DFT results

Formula; Space group; System; Theory; Result
Nb4W3Mo; Pm; -4.5% biaxial strain in the (001) plane; PET-MAD-S 1.6 (machine-learned potential); "energy relative to the unstrained cell 59.06 meV/atom; mean in-plane stress, positive in tension -13.38 GPa"
Sr3FeNiO6; R-3c, no. 167; -; r2SCAN; net magnetic moment 0.36 μB per atom